Computed values

[r2SCAN+rVV10] Al2Te3 (P61): theoretical density = 4.53 g/cc, formation energy with respect to competing phases = 7 meV per atom, cohesive energy = 3.50 eV/atom [experimental value: Al2Te3 (hexagonal): density = 4.5 g/cm³ (298 K); Al2Te3 (phase not stated): cohesive energy = 3.36 eV per atom (heats of formation)]
[r2SCAN+U] V3GaFe2O12 (#63): theoretical density = 4.12 g/cc, formation energy with respect to competing phases = 6 meV per atom
[r2SCAN+rVV10] Ba8B12S7 (P4/mmm): theoretical density = 4.33 g/cc, formation energy with respect to competing phases = 26 meV per atom, cohesive energy = 5.65 eV/atom
[r2SCAN+rVV10] Ca6SrRb2 (#164): theoretical density = 1.82 g/cc, formation energy with respect to competing phases = 79 meV per atom, cohesive energy = 1.80 eV/atom, total DOS at the Fermi energy = 0.73 per eV per atom
[r2SCAN+rVV10] TlY(C2O4)2·4H2O (I41/a): theoretical density = 3.08 g/cc, formation energy with respect to competing phases = 39 meV per atom, cohesive energy = 4.91 eV/atom
[r2SCAN] InPdLa (#189): theoretical density = 8.23 g/cc, formation energy with respect to competing phases = -45 meV per atom, cohesive energy = 4.36 eV/atom, total DOS at the Fermi energy = 0.91 per eV per atom
[r2SCAN] LaNi2P2 (I4/mmm): theoretical density = 6.84 g/cc, cohesive energy = 5.05 eV/atom, total DOS at the Fermi energy = 0.391 per eV per atom
[r2SCAN] Ta6PdPo (Cmcm): theoretical density = 14.62 g/cc, formation energy with respect to competing phases = 86 meV per atom, cohesive energy = 6.82 eV/atom, total DOS at the Fermi energy = 0.70 per eV per atom
[r2SCAN+rVV10] Ta3IrBa3RbCsO13 (#63): theoretical density = 8.26 g/cc, formation energy with respect to competing phases = 50 meV per atom, cohesive energy = 6.39 eV/atom
[r2SCAN+U] Ni16MoSi7O32 (P-43m): theoretical density = 5.43 g/cc
[r2SCAN] VHg2TlLi2K2S8 (#16): theoretical density = 4.09 g/cc, formation energy with respect to competing phases = 63 meV per atom, cohesive energy = 3.13 eV/atom
[r2SCAN] NiHf2Si4SbTe (#65): theoretical density = 8.05 g/cc, formation energy with respect to competing phases = 36 meV per atom, cohesive energy = 5.08 eV/atom, total DOS at the Fermi energy = 0.16 per eV per atom
[r2SCAN+rVV10] AgBeAuO4 (P4/nmm): theoretical density = 7.52 g/cc, cohesive energy = 4.12 eV/atom
[r2SCAN] ordered Cd0.5Zn0.5SnO3 (#26): theoretical density = 7.33 g/cc, formation energy with respect to competing phases = 55 meV per atom, cohesive energy = 4.27 eV/atom
[r2SCAN] Pt2Re2WC2 (#194): theoretical density = 18.67 g/cc, cohesive energy = 7.16 eV/atom, total DOS at the Fermi energy = 0.542 per eV per atom
[r2SCAN] GaCo2Ge (#4): theoretical density = 8.91 g/cc, formation energy with respect to competing phases = 23 meV per atom, cohesive energy = 4.17 eV/atom, total DOS at the Fermi energy = 0.28 per eV per atom
[r2SCAN] NaZr4C2N8 (#187): theoretical density = 4.55 g/cc, formation energy with respect to competing phases = 207 meV per atom, cohesive energy = 6.22 eV/atom, total DOS at the Fermi energy = 0.12 per eV per atom
[r2SCAN] SnNi3 (#194): theoretical density = 9.77 g/cc, formation energy with respect to competing phases = 8 meV per atom, cohesive energy = 4.43 eV/atom, total DOS at the Fermi energy = 0.51 per eV per atom
[r2SCAN+U] Cu2Y4O9 (#114): theoretical density = 5.49 g/cc, formation energy with respect to competing phases = 46 meV per atom
[r2SCAN] In2Fe (#123): theoretical density = 7.61 g/cc, cohesive energy = 3.10 eV/atom, total DOS at the Fermi energy = 0.242 per eV per atom
[r2SCAN+rVV10] NaNO3 (Pnma): theoretical density = 2.45 g/cc, formation energy with respect to competing phases = 23 meV per atom, cohesive energy = 3.92 eV/atom [experimental value: NaNO3 (G0_1 type, R-3c): density = 2.257 g/cm³; NaNO3 (R-3c): cohesive energy = 1795.4 kJ/mol (enthalpy of atomisation at 298.15 K)]
[r2SCAN] Nb20EuLi3O31N (#1): theoretical density = 5.63 g/cc, formation energy with respect to competing phases = 128 meV per atom, cohesive energy = 6.53 eV/atom
[r2SCAN+rVV10] ordered WTe0.5S1.5 (#194): theoretical density = 8.12 g/cc, formation energy with respect to competing phases = 27 meV per atom, cohesive energy = 5.42 eV/atom
[r2SCAN] GaHg2Cu (#140): theoretical density = 11.16 g/cc, formation energy with respect to competing phases = 124 meV per atom, cohesive energy = 1.85 eV/atom, total DOS at the Fermi energy = 0.36 per eV per atom